Formula & Method & Shortest O-Rh distance (adsorbate O, surface Rh) [angstrom] & Shortest P-Rh distance (adsorbate P, surface Rh) [angstrom] & Intramolecular O–P bond length of the adsorbed species [angstrom] & Intramolecular P–F bond length of the adsorbed species [angstrom] \\
\hline
PF2O adsorbed on Rh(100) & rev-vdW-DF2 & 2.19 & 2.21 & 1.58 & 1.59 \\